Cd5ZnS2Se4 [P3m1], Zn_i^{0} defect, 36-atom host supercell, chemical potentials taken from the elemental phases by r2SCAN → ΔE_f 1.99 eV
SnReS4 [P-6m2], Va_Sn^{0} defect, 24-atom host supercell, chemical potentials taken from the elemental phases by PBE (remark: doubtful: it includes the strain energy of another functional's geometry) → ΔE_f 2.16 eV
Mg2SnSiN4 [I-4], Mg_i^{0} defect, 32-atom host supercell, chemical potentials taken from the elemental phases by PBEsol → ΔE_f 5.01 eV
Ga2NAs [P-4m2], Ga_As^{0} defect, 32-atom host supercell, chemical potentials taken from the elemental phases by LDA (remark: doubtful: it includes the strain energy of another functional's geometry) → ΔE_f 1.20 eV